An As atom occupying a Te lattice site in wurtzite MgTe (site fraction 1/18) was studied in revTPSS, where its M_tot per cell equals 1 μB and its highest spin moment of any atom equals 0.221 μB.

Within HSE03, GaAl5As6 (P3m1) is found to have a calculated largest energy gap near the Fermi level of 1.819 eV and a calculated highest occupied to lowest unoccupied eigenvalue gap of 1.819 eV.

A 2D sheet of ZrSn3S8 (P2/m) (2 layers thick) was studied in LAK, where its calculated lowest direct bandgap equals 1.745 eV.

an AlBNSb(11-20) slab (R3m) (8.5 Å thick film) was studied in DFT (LDA) (remark: doubtful: it includes the strain energy of another functional's geometry), where its surface energy equals 0.6 J/m^2.